Task: estimate the DFT-HSE06 result for V_O–H complex near the a-HfO2/a-InGa3Zn2O8 interface (distance from interface 1 into the amorphous InGa3Zn2O8: 2.5 Å) (remark: one site in one model; the passivant doesn't stay bonded at the defect).
Answer: net spin moment (charge state +3) 0.00 μB, length of the H atom's shortest bond, to O (charge state +3) 0.980 Å and intrinsic atomic orbital (IAO) charge of the H atom (charge state +3) 0.37 e

Task: estimate the transition-state theory on r2SCAN+rVV10 result for the reaction Mg-O + HF → Mg-F + H-O of one molecule with one Mg-O bond in MgSiO3 (amorphous) (at one 3.05 Å bond picked as typical, with the attacked Mg bonded to 5 O, and the leaving O to 2 Si at angles of 77° and 149° to the bond) (remark: not checked against measurements; a learned potential made the glass; other bonds change too; the attacked bond doesn't fully break; no tunnelling or back reaction).
Answer: log10 of the prefactor in s⁻¹ (including the zero-point term, 25 °C) 12.6, log10 of the prefactor in s⁻¹ (including the zero-point term, 400 °C) 12.9 and log10 of the prefactor in s⁻¹ (including the zero-point term, 900 °C) 13.1

Q: What does transition-state theory on rev-vdW-DF2//r2SCAN+rVV10 give for the reaction Si2H6(g) → Si2H5* + H* (dissociative adsorption) at the two atoms of one dimer (bare Si and bare Si) on clean Si(001)-2×1, with one C atom in the nearest like top site that isn't bonded to the site (2.36 nm² cell) (remark: r2SCAN+rVV10 missed its lab check on barriers)?
A: The log10 of the rate of crossing the barrier in s⁻¹ (from the gas at 1 Torr, per free site, 400 °C) is 3.7, the log10 of the rate of crossing the barrier in s⁻¹ (from the gas at 1 Torr, per free site, 600 °C) is 3.3, the log10 of the rate of crossing the barrier in s⁻¹ (from the gas at 1 Torr, per free site, 800 °C) is 3.1, the log10 of the rate of crossing the barrier in s⁻¹ (from the gas at 1 Torr, per free site, 1000 °C) is 2.9, the log10 of the rate constant of crossing the barrier in s⁻¹ (from the adsorbed state, 400 °C) is 10.6 and the log10 of the rate constant of crossing the barrier in s⁻¹ (from the adsorbed state, 600 °C) is 10.9.

Q: What does rev-vdW-DF2 give for Al/Rh-terminated RhAl(110) with an adlayer of F atoms (simulation cell of 1.01 nm² in the surface plane) (remark: the surface itself rearranges)?
A: The work function (9.9 per nm²) is 6.37 eV and the mean Bader charge per adsorbate (9.9 per nm²) is -0.87 e.

Task: estimate the DFT (LDA) result for polar orthorhombic (Pca21) ZrO2 with Mg on 3.12% of the cation sites and compensating vacancies on 1.56% of the O sites (film orientation (111), biaxial strain +1%, one Zr31MgO63 SQS, switching path: uniform, via tetragonal) (remark: not checked against measurements).
Answer: switching barrier 22.6 meV per formula unit, energy of the reversed state relative to the start, with the dopants left in place 6.2 meV per formula unit and spontaneous polarization (half the charge switched along c) 49.3 μC/cm²

Q: What does r2SCAN-D4/SMD//B3LYP-D4 with 12 explicit outer waters give for the reaction [NbO(OH)3(H2O)2] + HF ⇌ [NbOF(OH)2(H2O)2] + H2O in aqueous solution (remark: not checked against measurements, and ωB97M-V/SMD's mean absolute error on binding constants is 1.8 log units)?
A: The log10 of the equilibrium constant at 25 °C is 6.3.

Task: estimate the DFT-PBEsol result for Al/F co-substituted rutile TiO2 (1 Ti-site Al and 1 O-site F per 8 f.u.) (most stable configuration found, fully relaxed cell, monoclinic Cm, parent rutile axes with a ≤ b, monodomain, constant strain, T = 0 K) (remark: the same calculation in r2SCAN+rVV10 missed its lab check; the cell is polar, so this may be a frozen ferroelectric's response; undoped rutile TiO2 comes out much too soft).
Answer: permittivity between fields of ±1 MV/cm (along c) 144, polarization induced by 1 MV/cm (along c, in the stiffer sense) 11.82 μC/cm², energy density stored at 1 MV/cm (along c, in the stiffer sense) 5.36 J/cm³, polarization induced by 1 MV/cm (along c, in the softer sense) 13.52 μC/cm² and energy density stored at 1 MV/cm (along c, in the softer sense) 6.32 J/cm³

Q: What does DFT-r2SCAN give for a Ga atom (bonded to 4 O; 2.25 Å from the defect) at interstitial H (charge -1; as H on metal; nearest metals Ga at 1.7 Å, Ga at 1.8 Å, Ga at 2.3 Å, Ga at 2.8 Å and In at 3.3 Å) in amorphous In-Ga-O with In:Ga = 1:5 (remark: such values missed their lab check; a learned potential made the glass; usually not the lowest form at this charge; the sign means little, as η is near 1)?
A: The quadrupole coupling C_Q of ⁷¹Ga is 15.7 MHz and the field-gradient asymmetry η is 0.92.

Task: estimate the HSE06 on r2SCAN geometries result for InAs (F-43m) with S on 3.7% of the As sites (6.6×10²⁰ cm⁻³) (periodic array of neutral dopants, at the undoped r2SCAN+rVV10 lattice, no spin-orbit coupling) (remark: not checked against measurements).
Answer: dopant scattering potential for electrons (rms matrix element times cell volume, between states 0.60 Å⁻¹ apart and 1.21 eV from the band edge) 150 eV Å³

Task: estimate the r2SCAN+rVV10 result for wurtzite GaN with Be on 8.33% of the cation sites and O on 8.33% of the anion sites (0 GPa, Ga44Be4N44O4 quasirandom supercell, single configuration) (remark: not checked against measurements).
Answer: electromechanical coupling kt² 2.3 %

Q: What does r2SCAN+rVV10 give for the aluminum interstitial in cubic zinc telluride (remark: the guest may have taken a host atom's site; this charge state isn't settled)?
A: The Bader charge of the Al atom (defect charge +2) is 1.98 e and the Bader charge of the Al atom (defect charge +1) is 1.98 e.

Task: estimate the HISS result for V_C near SiO2/4H-SiC on the polar (0001) and (000-1) faces (5.8 Å from interface 2 toward the 4H-SiC bulk, C face (000-1) of 4H-SiC in contact with SiO2, Si-coordinated site, CN = 4) (remark: one site in one model; the same calculation in HSE06 missed its lab check).
Answer: transition level above valence band of 4H-SiC (+2/+1) 1.93 eV, transition level above valence band of 4H-SiC (+1/0) 2.02 eV and transition level above valence band of 4H-SiC (0/-2) 3.12 eV

Q: What does ωB97M-V/C-PCM//B3LYP-D4 give for Si-H oxidation of Si(OH)F2-H by H2O2(aq) (1 M etchant, +3 explicit H2O, multi-step oxidation) (remark: this method missed its lab check; in ωB97M-V/SMD it lies below a neighboring minimum, so is no barrier from that side)?
A: The Gibbs energy of the first transition state relative to the separated reactants (Si-O forms and H transfer, 25 °C) is 34.1 kJ/mol.

Task: estimate the a mean-field microkinetic model on optB88-vdW//rev-vdW-DF2 (worse than guessing on published processes) result for thermal ALD growth of ruthenium on the Ru(10-15) surface by sequential exposure to Ru(C6H6)(1,3-cyclohexadiene) and NH3 (doses: 10 Pa for 2 s then 100 Pa for 10 s, with 5 s purges, chd: 1,3-cyclohexadiene) (remark: this model missed its lab check; every site acts as a step edge in the model; the precursor already loosens a ligand as it lands; the model has no sink for the precursor's carbon, so any that stays limits growth; no growth of Ru, with solid C favoured; that may be false, as this functional puts deposition too far uphill; not yet steady).
Answer: net Ru growth per cycle (300 °C) 0.00 atoms/nm²

Task: estimate the RPBE result for a single molybdenum adatom on the (111) surface of rhodium with quarter-monolayer carbon coverage (remark: not checked against measurements; the added element's arrangement is assumed).
Answer: hopping diffusion barrier in the easiest direction 1.506 eV

Q: What does HSE06 on r2SCAN+rVV10 geometries give for a free-standing (110) film of 6 cation layers cut from tetragonal (P42/nmc) HfO2 (indexed on a 3.6 × 3.6 × 5.2 Å cell, in-plane lattice relaxed, with areas as cut, bare, held to its symmetry) (remark: not checked against measurements; keeps its phase only while its symmetry is held)?
A: The surface energy (mean of both faces) is 1.77 J/m², the energy relative to the bulk monoclinic (P21/c) phase is 634.6 meV per cation and the magnitude of the difference between its faces' vacuum levels is 0.00 eV.